Computed values

r2SCAN+rVV10 run on BiInSn2 (No. 123) finished: electrons per atom (filled shells, In 5s) = 1.5, band centre from the Fermi level (filled shells, In 5s) = -4.34 eV, electrons per atom (filled shells, In 5p) = 1.6, electrons per atom (filled shells, Sn 5s) = 1.7, band centre from the Fermi level (filled shells, Sn 5s) = -6.52 eV, electrons per atom (filled shells, Sn 5p) = 2.2
DFT-r2SCAN run on Ba2MgAu4In3 (P-4m2) finished: plasma frequency = 4.07 eV, rms Fermi velocity = 4.94 ×10⁵ m/s, resistivity times mean free path = 16.4 ×10⁻¹⁶ Ω m², lowest plasma frequency = 3.93 eV, highest plasma frequency = 4.14 eV, resistivity times mean free path along best axis = 15.0 ×10⁻¹⁶ Ω m²